tetragonal TaTiNb<sub>4</sub>Si<sub>4</sub> (P4/m)
functional: rev-vdW-DF2
density of states within about 0.2 eV of the Fermi level: 0.548 states/eV per atom

Mg4CdZnO6 (Pm)
functional: PBEsol0
bulk modulus: 105 GPa